First-principles data

PbSi3O8 (space group No. 71) by PBE (remark: doubtful: it includes the strain energy of another functional's geometry) => ΔH_f -2.0 eV per atom
Pd8In3Sn (space group P-6m2) by MACE-MPA-0 (machine-learned potential) => ΔH_f -0.5 eV per atom
BeF2 (space group P6222) by PBEsol (remark: doubtful: it includes the strain energy of another functional's geometry) => ΔH_f -3.3 eV per atom [experiment: BeF2 (phase not stated): formation enthalpy = -1026.8 kJ/mol (298 K)]
strontium peroxide (space group No. 63) by revPBE => ΔH_f -2.0 eV per atom [experiment: SrO2 (I4/mmm): formation enthalpy = -2.22 eV/atom (298 K)]
Hg2BeSeTe2 (space group I-4m2) by PBEsol => ΔH_f -0.2 eV per atom
Re2W2S7Se (space group No. 156) by PET-OMat-S (machine-learned potential) (remark: doubtful: it includes the strain energy of another functional's geometry) => ΔH_f -0.5 eV per atom
HgPbSe2 (space group No. 187) by vdW-DF2 (remark: doubtful: it includes the strain energy of another functional's geometry) => ΔH_f -0.1 eV per atom
MoHfN2 (space group No. 164), P-3m1 ordering, 8% unlike pairs by LDA (remark: doubtful: it includes the strain energy of another functional's geometry) => ΔH_f -1.2 eV per atom